r²SCAN run on cubic Cu [Fm-3m], Mn_Cu-C_i pair, 108-site supercell, pair separation 4.05 Å, 1 common host neighbor, C coordinated by 6 Cu finished: change in the relaxation volume on pairing = 0.0 Å³, largest displacement of a host atom = 0.14 Å, Bader charge of Mn = 0.72 e, shortest Mn-Cu distance = 2.53 Å, displacement of Mn off the lattice site = 0.03 Å, Bader charge of C = -0.94 e